First-principles data

Task: estimate the PBEsol result for orthorhombic CN3Ti2V2 (Cmmm).
Answer: density of states within about 0.2 eV of the Fermi level 0.525 states/eV per atom

Task: estimate the TM result for hexagonal CoNi5 (P-62m) (+2% biaxial strain in (0001), no Poisson relaxation).
Answer: density of states within about 0.2 eV of the Fermi level 1.540 states/eV per atom, spin polarisation near the Fermi level -79.47 % and largest spin moment on one atom 1.895 μB

Task: estimate the vdW-DF result for tetragonal Al2PtRu (P4/mmm).
Answer: density of states within about 0.2 eV of the Fermi level 0.204 states/eV per atom and mean Fermi velocity 6.768 10⁵ m/s

Task: estimate the HSE06 result for tetragonal Ag5Zr (P4/mmm).
Answer: density of states within about 0.2 eV of the Fermi level 0.445 states/eV per atom

Q: What does r2SCAN give for tetragonal Cu4MoNi3 (P-4m2)?
A: The density of states within about 0.2 eV of the Fermi level is 0.741 states/eV per atom, the spin polarisation near the Fermi level is 38.10 % and the largest spin moment on one atom is 0.744 μB.

Q: What does PBEsol give for Pb2Ge3C (Cm)?
A: The density of states within about 0.2 eV of the Fermi level is 0.153 states/eV per atom.

Task: estimate the vdW-DF3-opt2 result for W3N (P6322).
Answer: density of states within about 0.2 eV of the Fermi level 0.543 states/eV per atom

Q: What does HSE06 give for monoclinic C2Ge3Si (Cm) (at 7.5 gigapascals)?
A: The density of states within about 0.2 eV of the Fermi level is 0.033 states/eV per atom.

Task: estimate the SCAN+rVV10 result for simple cubic elemental phosphorus (at 2.5 gigapascals).
Answer: density of states within about 0.2 eV of the Fermi level 0.284 states/eV per atom and mean Fermi velocity 16.68 10⁵ m/s

Task: estimate the r2SCAN result for tetragonal NbTa8 (I4/mmm).
Answer: density of states within about 0.2 eV of the Fermi level 1.331 states/eV per atom

Q: What does PBEsol give for ErAgS2 (I41md)?
A: The density of states within about 0.2 eV of the Fermi level is 1.632 states/eV per atom, the spin polarisation near the Fermi level is -92.84 % and the largest spin moment on one atom is 2.613 μB.

Task: estimate the r²SCAN+rVV10 result for a sheet of Nb2S3Te (ε = +1.6% along the shortest lattice translation, zero transverse strain).
Answer: density of states within about 0.2 eV of the Fermi level 0.727 states/eV per atom

Q: What does r²SCAN+rVV10 give for WRu4Ag3 (I4/mmm)?
A: The density of states within about 0.2 eV of the Fermi level is 1.172 states/eV per atom.

Task: estimate the BEEF-vdW result for rhombohedral AgCoSn6 (R-3).
Answer: density of states within about 0.2 eV of the Fermi level 0.508 states/eV per atom

Q: What does LAK give for trigonal Au2Ga2Sn (P3m1)?
A: The density of states within about 0.2 eV of the Fermi level is 0.405 states/eV per atom.

Q: What does HSEsol give for orthorhombic Mg5Zn (Amm2)?
A: The density of states within about 0.2 eV of the Fermi level is 0.284 states/eV per atom.

Q: What does PBEsol give for A15 IrNb3?
A: The density of states within about 0.2 eV of the Fermi level is 0.675 states/eV per atom.

Q: What does PBEsol give for tetragonal PdTa (P4/mmm)?
A: The density of states within about 0.2 eV of the Fermi level is 0.746 states/eV per atom, the mean Fermi velocity is 5.392 10⁵ m/s, the shear modulus (Hill average) is 86.18 GPa, the Young's modulus (Hill average) is 229.8 GPa, the elastic constant C11 is 414.2 GPa and the elastic constant C12 is 109.0 GPa.

Task: estimate the LAK result for tetragonal Co4Mo2NbTa (P-4m2) (+1.5% (001) biaxial strain).
Answer: density of states within about 0.2 eV of the Fermi level 1.301 states/eV per atom

Q: What does PBEsol give for tetragonal InPd5Zr4 (P4/mmm) (under uniaxial strain of +2% in the [110] direction, other dimensions fixed)?
A: The density of states within about 0.2 eV of the Fermi level is 0.919 states/eV per atom, the energy relative to the unstrained cell is 4.059 meV/atom and the uniaxial stress, positive in tension is 3.638 GPa.

Q: What does PBEsol give for orthorhombic LaRh4Si4Sm (Cmmm)?
A: The density of states within about 0.2 eV of the Fermi level is 1.264 states/eV per atom and the spin polarisation near the Fermi level is 65.05 %.

Q: What does LDA give for cubic NiZn7 (Fm-3m)?
A: The density of states within about 0.2 eV of the Fermi level is 0.268 states/eV per atom.

Q: What does vdW-DF3-opt1 give for hexagonal Al3Ir2RuSc3 (P-62m) (-3.6% uniaxial deformation along [0001])?
A: The density of states within about 0.2 eV of the Fermi level is 0.771 states/eV per atom, the energy relative to the unstrained cell is 7.842 meV/atom and the uniaxial stress, positive in tension is -4.531 GPa.

Task: estimate the mBEEF result for rhombohedral Co2Lu4NiZn (R-3m).
Answer: density of states within about 0.2 eV of the Fermi level 0.701 states/eV per atom